Calculated properties

formula & case & method & remark & result \\
\hline
pristine TiN(100) & reaction 2 C2H5S* → C4H10S* + S* at a full inhibitor layer of ethanethiol (bound by EtSH → C2H5S* + ½ H2; 5.0 per nm²), slab cell with a surface area of 1.78 nm² & r2SCAN+rVV10 & this method missed its lab check on layers' densities and losses; other bonds change too; the products may lie far above their lowest places & reaction energy to the adsorbed products 0.15 eV \\
amorphous HfO2 with 6.7 OH per nm² & ZrCl4 adsorbed on a full inhibitor layer of butanethiol (bound by BuSH + OH* → C4H9S* + H2O; 3.3 per nm²), less one molecule per cell,, 1.19 nm² cell & transition-state theory on rev-vdW-DF2//r2SCAN+rVV10 & not checked against measurements; one patch of a glass that a learned potential made; with estimated vibrations & Arrhenius activation energy E$_{a}$,des for desorption of the intact molecule, T = 250 °C 1.49 eV; decadic logarithm of the molecular desorption rate constant in s⁻¹ at 150 °C 1.3; decadic logarithm of the molecular desorption rate constant in s⁻¹ at 250 °C 4.7; decadic logarithm of the molecular desorption rate constant in s⁻¹ at 350 °C 7.0 \\
clean W(110) & reaction Ta(NtBu)(NMe2)3 → C10H26N4Ta* + H* (by C-H scission; Ta(NtBu)(NMe2)3 = (tert-butylimido)tris(dimethylamido)tantalum) at a full inhibitor layer of aniline (bound by aniline → C6H6N* + ½ H2; 2.7 per nm²), less one molecule per cell,, slab cell with a surface area of 1.48 nm² & r2SCAN+rVV10 & not checked against measurements & E$_{TS}$ relative to the separated reactants -0.49 eV; change in transition-state energy due to the inhibitor (inhibited − uninhibited, most favorable site on each) 3.54 eV; reaction energy from the separated reactants to the adsorbed products -1.58 eV \\
bare TiN(100) versus amorphous SiO2 with 4.1 OH per nm² & initial uptake of Co(CO)3(NO) with no inhibitor, precursor at 10 Pa & transition-state theory on optB88-vdW//r2SCAN+rVV10 (no better than guessing on published processes) & r2SCAN+rVV10 missed its lab check on sticking probabilities; first steps on ideal surfaces, not a film's selectivity; one patch of a glass that a learned potential made; the slab has a lower form; this approach missed its lab check on selectivity; uptake on TiN(100) may be too high & log₁₀ of the uptake selectivity ratio, TiN(100) over SiO$_{2}$, at 150 °C 10.9; log₁₀ of the uptake selectivity ratio, TiN(100) over SiO$_{2}$, at 250 °C 9.5; log₁₀ of the uptake selectivity ratio, TiN(100) over SiO$_{2}$, at 350 °C 8.5 \\
Ge(100)-(2×1):H with one H per dimer atom & reaction Ge-H* + RuO4 → Ge-(RuO4·H)*, surface cell area 1.28 nm², p = 10 Pa & transition-state theory on HSE06-D3(BJ)//r2SCAN+rVV10 & r2SCAN+rVV10 missed its lab check on sticking probabilities; a lower path may exist; the path was followed in a higher electronic state & log10 k$_{r}$ (reverse reaction, k$_{r}$ in s⁻¹) at 250 °C -12.6; log10 of the reactive sticking coefficient at 250 °C 0.0 \\
bare tetragonal W$_{2}$N(001) in the β-Mo$_{2}$N structure & reaction Ru(EtCp)2 → C14H17Ru* + H* (by C-H scission, on the surface's metal atoms; Ru(EtCp)2 = bis(ethylcyclopentadienyl)ruthenium) at a full inhibitor layer of (dimethylamino)trimethylsilane (bound by SiMe3(NMe2) → SiC5H14N* + ½ H2; 2.0 per nm²), slab cell with a surface area of 1.46 nm² & r2SCAN+rVV10 & its electronic state is in doubt; the slab has a lower form & reacting C–H bond distance at the saddle point 1.44 Å; reacting H–W bond distance at the saddle point 3.40 Å; reacting C–W bond distance at the saddle point 2.40 Å \\
native oxide of molybdenum, modeled as amorphous MoO$_{3}$ with 4.1 OH per nm² & reaction C4H10O3P* + H2 → BuPO3H2 + H* at a full inhibitor layer of butylphosphonic acid (bound by BuPO3H2 + OH* → PC4H10O3* + H2O; 3.4 per nm²), surface cell area 1.46 nm², p = 10 Pa & transition-state theory on rev-vdW-DF2//r2SCAN+rVV10 & r2SCAN+rVV10 missed its lab check on layers' densities and losses; an upper limit; from a constrained structure, not a true saddle; one patch of a glass that a learned potential made; the reference surface relaxed to a lower form; with estimated vibrations & Arrhenius activation energy referenced to the adsorbed state at 250 °C 1.38 eV; log10(k/s⁻¹) from the adsorbed state at 250 °C -1.6; log10 of the reactive sticking coefficient at 250 °C -14.4 \\
hydroxylated ($\bar{1}$11) surface of monoclinic ZrO$_{2}$, with 4.5 bridging OH groups per nm² & reaction O-H* + Ru(cymene)(chd) → O-Ru(cymene)(chd·H)* (Ru(cymene)(chd) = (1,3-cyclohexadiene)(p-cymene)ruthenium), surface cell area 1.33 nm², p = 10 Pa & transition-state theory on r2SCAN+rVV10 & this method missed its lab check on sticking probabilities; a lower path may exist; the product can fall back, so it assumes a further step that takes 1 s; the saddle may be that of another motion; with estimated vibrations & base-10 logarithm of the per-site net rate in s⁻¹ at 150 °C, assuming no competing reactions -13.4; base-10 logarithm of the per-site net rate in s⁻¹ at 250 °C, assuming no competing reactions -13.8; base-10 logarithm of the per-site net rate in s⁻¹ at 350 °C, assuming no competing reactions -14.0; base-10 logarithm of the per-site net rate in s⁻¹ at 450 °C, assuming no competing reactions -14.2 \\
a-Ta$_{2}$O$_{5}$ (4.7 OH nm⁻²) bearing O-Mo(C$_{6}$H$_{6}$)(C$_{6}$H$_{6}$·H)* from O-H* + Mo(C$_{6}$H$_{6}$)$_{2}$ → O-Mo(C$_{6}$H$_{6}$)(C$_{6}$H$_{6}$·H)* & reaction Mo(C6H6)(C6H6·H)* + H2 → MoH(C6H6)* + C6H6·H2, slab cell with a surface area of 1.27 nm² & rev-vdW-DF2//r2SCAN+rVV10 & not checked against measurements; one patch of a glass that a learned potential made; the slab has a lower form & reaction energy from the separated reactants to the adsorbed products -0.46 eV; ΔE$_{r}$ for non-interacting reactants going to non-interacting products 1.54 eV; overall energy change from isolated reactants to isolated products (with annealing of the surface) 1.19 eV; desorption energy of the gaseous by-product 2.00 eV \\
amorphous SiO$_{2}$ with 4.1 OH per 100 Å² of surface & reaction O-H* + Mn(iPr-amd)2 → O-Mn(iPr-amd)* + HiPr-amd (Mn(iPr-amd)2 = bis(N,N'-diisopropylacetamidinato)manganese) at a full inhibitor layer of (dimethylamino)trimethylsilane (bound by SiMe3(NMe2) + H* → SiC3H9* + C2H7N; 2.8 per nm²), less one molecule per cell,, surface cell area 1.45 nm², p = 10 Pa & transition-state theory on HSE06-D3(BJ)//r2SCAN+rVV10 & not checked against measurements; crowded by its periodic images; one patch of a glass that a learned potential made; the slab has a lower form; with estimated vibrations & Arrhenius activation energy referenced to the adsorbed state at 250 °C 0.63 eV; log10(k/s⁻¹) from the adsorbed state at 250 °C 4.2 \\
clean Mo(110) & reaction C2H5O* → C2H4O + H* at a full inhibitor layer of ethanol (bound by EtOH → C2H5O* + ½ H2; 5.9 per nm²), slab cell with a surface area of 1.54 nm² & r2SCAN+rVV10 & - & q$_{Bader}$ of the reacting C atom at the transition state 0.39 e; q$_{Bader}$ of the reacting O atom at the transition state -1.21 e; q$_{Bader}$ of the reacting H atom at the transition state -0.19 e \\
amorphous WO3 with 4.1 OH per nm² (a model of tungsten's native oxide), carrying the product of O-H* + Ru(C6H6)(chd) → O-Ru(C6H6)(chd·H)* & reaction Ru(C6H6)(chd·H)* + H2 → Ru(chd·H)(H2)* + C6H6 (with the co-reactant's H-H bond parted), surface cell area 1.46 nm², p = 10 Pa & transition-state theory on HSE06-D3(BJ)//r2SCAN+rVV10 & not checked against measurements; a higher saddle may lie on the way; a lower path may exist; an unconfirmed saddle; one patch of a glass that a learned potential made; with estimated vibrations & base-10 logarithm of the per-site net rate in s⁻¹ at 150 °C, assuming no competing reactions -1.9; base-10 logarithm of the per-site net rate in s⁻¹ at 250 °C, assuming no competing reactions -0.7; base-10 logarithm of the per-site net rate in s⁻¹ at 350 °C, assuming no competing reactions 0.1; base-10 logarithm of the per-site net rate in s⁻¹ at 450 °C, assuming no competing reactions 0.8 \\
clean Pt(111) & reaction [C4H9S]* + MoCl5 → Cl* + [C4H9S]MoCl4 at a full inhibitor layer of butanethiol (bound by BuSH → C4H9S* + ½ H2; 5.4 per nm²), less one molecule per cell,, slab cell with a surface area of 1.67 nm² & r2SCAN+rVV10 & not checked against measurements; a lower path may exist; from a constrained structure, not a true saddle; the products lie above the transition state; the top may be a constrained point on the way into the layer & E$_{TS}$ relative to the separated reactants -1.24 eV \\
amorphous Al$_{2}$O$_{3}$ with 7.2 OH per 100 Å² of surface & reaction O-H* + InMe3 → O-InMe2* + CH4 (InMe3 = trimethylindium) at a full inhibitor layer of aniline (bound by aniline + OH* → C6H6N* + H2O; 4.5 per nm²), surface cell area 1.11 nm², p = 10 Pa & transition-state theory on r2SCAN+rVV10 & not checked against measurements; one patch of a glass that a learned potential made; the slab has a lower form; with estimated vibrations & Arrhenius activation energy referenced to the adsorbed state at 250 °C 1.35 eV; log10(ν / s⁻¹) of the reaction out of the adsorbed state at 250 °C 9.1; log10(k/s⁻¹) from the adsorbed state at 250 °C -3.9; log10 k$_{r}$ (reverse reaction, k$_{r}$ in s⁻¹) at 250 °C 3.2; log10 of the reactive sticking coefficient at 250 °C -16.3 \\
clean Cu(111) & reaction C8H18O3P* + H2O → OctPO3H2 + OH* at a full inhibitor layer of octylphosphonic acid (bound by OctPO3H2 → PC8H18O3* + ½ H2; 5.4 per nm²), slab cell with a surface area of 1.48 nm² & r2SCAN+rVV10 & this method missed its lab check on layers' densities and losses; a higher saddle may lie on the way; an unconfirmed saddle; includes a rearrangement of the surface; other bonds change too & transition-state energy relative to the adsorbed state 0.69 eV \\
Si-H/NH-terminated β-Si$_{3}$N$_{4}$(0001) (6.0 and 6.0 nm⁻², respectively) & reaction Si-H* + MoCl5 → Si-MoCl4* + HCl, slab cell with a surface area of 1.50 nm² & optB88-vdW//r2SCAN+rVV10 & not checked against measurements & ΔE$_{r}$ for non-interacting reactants going to non-interacting products 0.24 eV \\